formula	space group	theory	remark	formation energy from the elements [eV per atom]
cubic Cu3Cr	Fm-3m, No. 225	MS-PBEl	not the ground state	0.20
TiRhCu4	F-43m	DFT (r2SCAN)	-	-0.19
monoclinic MgIn2	C2/m, No. 12	DFT-PBEsol	-	-0.07
monoclinic AlCsTe2	C2/c, No. 15	DFT (LDA)	doubtful: it includes the strain energy of another functional's geometry	-0.80